First-principles data

When Co3RuNi4 (P4/mmm) is calculated with MACE-MPA-0 (machine-learned potential), the lowest ω_opt(Γ) (< 0 if imaginary) is 81.99 cm^-1.